With HSE06 with spin–orbit coupling, we obtain for In0.75Ga0.25As0.4375P0.5625/Al0.1875Ga0.8125As on GaAs(001) a CBO (Al<sub>0.1875</sub>Ga<sub>0.8125</sub>As relative to In<sub>0.75</sub>Ga<sub>0.25</sub>As<sub>0.4375</sub>P<sub>0.5625</sub>) of 0.404 eV, a VBO (In<sub>0.75</sub>Ga<sub>0.25</sub>As<sub>0.4375</sub>P<sub>0.5625</sub> relative to Al<sub>0.1875</sub>Ga<sub>0.8125</sub>As) of 0.0489 eV, a calculated E<sub>g</sub>(In<sub>0.75</sub>Ga<sub>0.25</sub>As<sub>0.4375</sub>P<sub>0.5625</sub>) of 1.08 eV and a calculated E<sub>g</sub>(Al<sub>0.1875</sub>Ga<sub>0.8125</sub>As) of 1.53 eV.
With HSE06 with spin–orbit coupling, we obtain for the junction between GaSb<sub>0.4375</sub>As<sub>0.5625</sub> and In<sub>0.125</sub>Al<sub>0.875</sub>As<sub>0.625</sub>Sb<sub>0.375</sub> grown on InP(110) a CBO (In0.125Al0.875As0.625Sb0.375 relative to GaSb0.4375As0.5625) of 0.510 eV, a VBO (GaSb0.4375As0.5625 relative to In0.125Al0.875As0.625Sb0.375) of 0.399 eV, a calculated E<sub>g</sub>(GaSb0.4375As0.5625) of 0.653 eV and a calculated E<sub>g</sub>(In<sub>0.125</sub>Al<sub>0.875</sub>As<sub>0.625</sub>Sb<sub>0.375</sub>) of 1.56 eV.
Calculations on the junction between Ga<sub>0.125</sub>Al<sub>0.875</sub>As and Ga<sub>0.8125</sub>In<sub>0.1875</sub>As grown on GaAs(110) with HSE06 with spin–orbit coupling yield a CBO (Ga0.8125In0.1875As relative to Ga0.125Al0.875As) of -0.313 eV, a VBO (Ga0.125Al0.875As relative to Ga0.8125In0.1875As) of -0.591 eV, a calculated E<sub>g</sub>(Ga0.125Al0.875As) of 1.96 eV and a calculated E<sub>g</sub>(Ga0.8125In0.1875As) of 1.06 eV.
With HSE06 with spin–orbit coupling, we obtain for In0.375Al0.625Sb/In0.875Al0.125Sb on InAs0.1875Sb0.8125(110) a CBO (In<sub>0.875</sub>Al<sub>0.125</sub>Sb relative to In<sub>0.375</sub>Al<sub>0.625</sub>Sb) of -0.350 eV, a VBO (In<sub>0.375</sub>Al<sub>0.625</sub>Sb relative to In<sub>0.875</sub>Al<sub>0.125</sub>Sb) of -0.161 eV, a calculated E<sub>g</sub>(In<sub>0.375</sub>Al<sub>0.625</sub>Sb) of 0.840 eV and a calculated E<sub>g</sub>(In<sub>0.875</sub>Al<sub>0.125</sub>Sb) of 0.329 eV.
With HSE06 with spin–orbit coupling, we obtain for the junction between In<sub>0.9375</sub>Ga<sub>0.0625</sub>As<sub>0.9375</sub>Sb<sub>0.0625</sub> and In<sub>0.625</sub>Al<sub>0.375</sub>As<sub>0.75</sub>Sb<sub>0.25</sub> grown on InAs(001) a CBO (In<sub>0.625</sub>Al<sub>0.375</sub>As<sub>0.75</sub>Sb<sub>0.25</sub> relative to In<sub>0.9375</sub>Ga<sub>0.0625</sub>As<sub>0.9375</sub>Sb<sub>0.0625</sub>) of 0.549 eV, a VBO (In<sub>0.9375</sub>Ga<sub>0.0625</sub>As<sub>0.9375</sub>Sb<sub>0.0625</sub> relative to In<sub>0.625</sub>Al<sub>0.375</sub>As<sub>0.75</sub>Sb<sub>0.25</sub>) of -0.0385 eV, a calculated E<sub>g</sub>(In<sub>0.9375</sub>Ga<sub>0.0625</sub>As<sub>0.9375</sub>Sb<sub>0.0625</sub>) of 0.202 eV and a calculated E<sub>g</sub>(In<sub>0.625</sub>Al<sub>0.375</sub>As<sub>0.75</sub>Sb<sub>0.25</sub>) of 0.713 eV.
Calculations on the junction between GaP<sub>0.25</sub>As<sub>0.75</sub> and GaP<sub>0.0625</sub>As<sub>0.9375</sub> grown on GaAs(001) with HSE06 with spin–orbit coupling yield a CBO (GaP0.0625As0.9375 relative to GaP0.25As0.75) of -0.0954 eV, a VBO (GaP0.25As0.75 relative to GaP0.0625As0.9375) of -0.0565 eV, a calculated E<sub>g</sub>(GaP0.25As0.75) of 1.51 eV and a calculated E<sub>g</sub>(GaP0.0625As0.9375) of 1.35 eV.
With HSE06 with spin–orbit coupling, we obtain for the junction between Ge and Ge<sub>0.03125</sub>Si<sub>0.96875</sub> grown on Si<sub>0.3125</sub>Ge<sub>0.6875</sub>(110) a CBO (Ge0.03125Si0.96875 relative to Ge) of -0.405 eV, a VBO (Ge relative to Ge0.03125Si0.96875) of 0.698 eV, a calculated E<sub>g</sub>(Ge) of 0.624 eV and a calculated E<sub>g</sub>(Ge0.03125Si0.96875) of 0.918 eV.
Calculations on the junction between MgSe and MgSe<sub>0.1875</sub>S<sub>0.8125</sub> grown on InP(001) with HSE06 with spin–orbit coupling yield a CBO (MgSe0.1875S0.8125 relative to MgSe) of 0.0946 eV, a VBO (MgSe relative to MgSe0.1875S0.8125) of 0.360 eV, a calculated E<sub>g</sub>(MgSe) of 3.52 eV and a calculated E<sub>g</sub>(MgSe0.1875S0.8125) of 3.98 eV.
With HSE06 with spin–orbit coupling, we obtain for the junction between Hg<sub>0.25</sub>Mg<sub>0.75</sub>S<sub>0.875</sub>Te<sub>0.125</sub> and GaSb<sub>0.625</sub>P<sub>0.375</sub> grown on InP(110) (remark: this method failed a lab check: barrier for electrons) a CBO (GaSb0.625P0.375 relative to Hg0.25Mg0.75S0.875Te0.125) of 0.280 eV.
Calculations on Sr0.5Ca0.5ZrO3/KNbO3 on KNbO3(001) with a dielectric-dependent hybrid with spin–orbit coupling (remark: this method failed a lab check: barrier for electrons) yield a CBO (KNbO<sub>3</sub> relative to Sr<sub>0.5</sub>Ca<sub>0.5</sub>ZrO<sub>3</sub>) of -2.57 eV.
With HSE06 with spin–orbit coupling, we obtain for ZnS0.25Se0.4375Te0.3125/MgS0.875Te0.125 on ZnSe(001) a CBO (MgS<sub>0.875</sub>Te<sub>0.125</sub> relative to ZnS<sub>0.25</sub>Se<sub>0.4375</sub>Te<sub>0.3125</sub>) of 0.427 eV, a VBO (ZnS<sub>0.25</sub>Se<sub>0.4375</sub>Te<sub>0.3125</sub> relative to MgS<sub>0.875</sub>Te<sub>0.125</sub>) of 1.10 eV, a calculated E<sub>g</sub>(ZnS<sub>0.25</sub>Se<sub>0.4375</sub>Te<sub>0.3125</sub>) of 1.87 eV and a calculated E<sub>g</sub>(MgS<sub>0.875</sub>Te<sub>0.125</sub>) of 3.40 eV.
Calculations on the junction between β-Ga<sub>0.75</sub>Al<sub>1.25</sub>O<sub>3</sub> and β-Ga<sub>1.75</sub>Al<sub>0.25</sub>O<sub>3</sub> grown on β-AlGaO<sub>3</sub>(010) with a dielectric-dependent hybrid with spin–orbit coupling yield a CBO (β-Ga1.75Al0.25O3 relative to β-Ga0.75Al1.25O3) of -1.10 eV, a calculated E<sub>g</sub>(β-Ga0.75Al1.25O3) of 6.67 eV and a calculated E<sub>g</sub>(β-Ga1.75Al0.25O3) of 5.47 eV.
Calculations on In0.0625Al0.9375As0.3125P0.6875/In0.1875Al0.0625Ga0.75P on GaAs(001) with HSE06 with spin–orbit coupling yield a CBO (In<sub>0.1875</sub>Al<sub>0.0625</sub>Ga<sub>0.75</sub>P relative to In<sub>0.0625</sub>Al<sub>0.9375</sub>As<sub>0.3125</sub>P<sub>0.6875</sub>) of 0.306 eV, a VBO (In<sub>0.0625</sub>Al<sub>0.9375</sub>As<sub>0.3125</sub>P<sub>0.6875</sub> relative to In<sub>0.1875</sub>Al<sub>0.0625</sub>Ga<sub>0.75</sub>P) of -0.357 eV, a calculated E<sub>g</sub>(In<sub>0.0625</sub>Al<sub>0.9375</sub>As<sub>0.3125</sub>P<sub>0.6875</sub>) of 1.92 eV and a calculated E<sub>g</sub>(In<sub>0.1875</sub>Al<sub>0.0625</sub>Ga<sub>0.75</sub>P) of 1.86 eV.
With HSE06 with spin–orbit coupling, we obtain for the junction between Cd<sub>0.4375</sub>Zn<sub>0.5625</sub>Se and Ga<sub>0.5</sub>In<sub>0.5</sub>As grown on InP(110) (remark: this method failed a lab check: barrier for electrons) a CBO (Ga0.5In0.5As relative to Cd0.4375Zn0.5625Se) of -0.221 eV.
With HSE06 with spin–orbit coupling, we obtain for the junction between Cd<sub>0.5</sub>Zn<sub>0.5</sub>Se and Cd<sub>0.3125</sub>Zn<sub>0.6875</sub>Se grown on InP(001) a CBO (Cd0.3125Zn0.6875Se relative to Cd0.5Zn0.5Se) of 0.134 eV, a VBO (Cd0.5Zn0.5Se relative to Cd0.3125Zn0.6875Se) of -0.0628 eV, a calculated E<sub>g</sub>(Cd0.5Zn0.5Se) of 1.75 eV and a calculated E<sub>g</sub>(Cd0.3125Zn0.6875Se) of 1.82 eV.
Calculations on the junction between MgS and Zn<sub>0.9375</sub>Hg<sub>0.0625</sub>Se grown on GaAs(001) with HSE06 with spin–orbit coupling yield a CBO (Zn0.9375Hg0.0625Se relative to MgS) of -0.751 eV, a VBO (MgS relative to Zn0.9375Hg0.0625Se) of -1.71 eV, a calculated E<sub>g</sub>(MgS) of 4.53 eV and a calculated E<sub>g</sub>(Zn0.9375Hg0.0625Se) of 2.07 eV.